Calculated properties

According to r2SCAN, nitrogen on the sulfur site at the undissociated screw dislocation in zinc monosulfide (No. 216) (Burgers vector 1/2⟨110⟩, line along ⟨110⟩, core structure: shuffle set, in the middle of a six-membered ring, one defect per 15.2 Å of line) has a shortest bond length of N at the dislocation core in the -1 charge state of 1.91 Å, a q_Löwdin(N) at the dislocation core, defect charge q = -1 of -1.66 e, a core-centre distance of the minimum-energy site, charge -1 of 2.8 Å and an excess Voronoi volume, in the undecorated dislocation core, of the lowest-energy site for defect charge -1 of 1.0 %.